Q: What does r²SCAN give for O-doped Σ11 (332)[1-10] symmetric tilt grain boundary in bcc Mo (segregation site: most open Mo, boundary area per solute atom = 0.93 nm²) (remark: this method missed its lab check; the solute relaxes over 1 Å off that site)?
A: The energy of the segregated solute minus that of the solute on an interstitial site in bulk Mo is -1.05 eV.